DFT results

| formula | space group | case | method | remark | result | observed |
|---|---|---|---|---|---|---|
| Pd$_2$V | Immm | under uniaxial strain of -2.4% in the [001] direction, other dimensions fixed | DFT-HSE06 | - | density of states N(E) averaged over approximately E$_F$ ± 0.2 eV 0.623 states/eV per atom; mean carrier speed at the Fermi energy 5.385 10⁵ m/s; energy difference ΔE with respect to the unstrained lattice 8.343 meV atom⁻¹; stress along the uniaxial loading direction (positive for tension) -8.445 GPa | - |
| AuCaSb | P6$_3$mc | uniaxial strain ε = +1.2% along [1-100] | revTPSS | - | density of states N(E) averaged over approximately E$_F$ ± 0.2 eV 0.088 states/eV per atom | - |
| BeZnS2 | Pmc21 | - | DFT-PBEsol | - | static dielectric constant κ 8.2 | - |
| Sc$_2$PBi | P6$_3$/mmc | external pressure of 2 GPa | DFT-HSE06 | - | computed E$_g$ 0.00 eV | - |
| Cu$_2$Ir | P-3m1 | - | optB88-vdW | - | ΔE$_f$ 0.06 eV/atom | - |
| GaAsS3Se | P1 | - | DFT-PBEsol | - | mean atomic volume 24.0 Å^3/atom | - |
| inverse Heusler GaCoFe$_2$ | - | - | PET-OMat-S (machine-learned potential) | - | ΔE$_f$ -0.14 eV/atom | - |
| GeSi3 | P3m1 | at 8 GPa | DFT-r2SCAN | - | lattice parameter a 3.769 Å; cell length c 6.240 Å; density 3.394 g cm⁻³; average nearest-neighbour interatomic distance 2.311 Å; smallest first-neighbour distance of germanium 2.325 Å; longest Ge bond length in the first coordination shell 2.351 Å | - |
| LiO$_2$Cl | Cmcm | - | r2SCAN+D4 | doubtful | reciprocal of the direction-averaged inverse hole effective mass 4.330 m₀ | - |
| Cd$_2$SnSSe$_2$ | P3m1 | - | sX-LDA | - | computed E$_g$^dir 0.964 eV | - |
| Mo$_2$SSe$_2$Te | Pm | biaxial ε$_∥$ = -1%, (001) plane | HSE06+D3 | - | computed E$_g$^dir 1.770 eV; energy difference ΔE with respect to the unstrained lattice 3.088 meV atom⁻¹; average in-plane stress (tensile positive) -2.319 GPa | - |
| beta1-Cu3Al | Fm-3m | +1% uniaxial strain along [001] | EAM (force field) | without LO-TO splitting | ω$_{max}$(Γ) 268 cm⁻¹ | - |
| WV$_2$ | I4/mmm | - | MACE-MPA-0 (machine-learned potential) | - | ΔE$_f$ -0.05 eV/atom | - |
| SrSc2ZrO6 | P-3m1 | - | DFT-PBEsol | without LO-TO splitting | ω$_{max}$(Γ) 795 cm⁻¹ | - |
| SnAu$_2$Sr$_2$ | C2/m | - | DFT-r2SCAN | - | computed E$_g$ 0.00 eV | - |
| 9R-ZnS | - | - | PBEsol+U | - | computed E$_g$^dir 2.249 eV | ZnS (zincblende, F-43m): band gap 3.54 eV (300 K, direct) |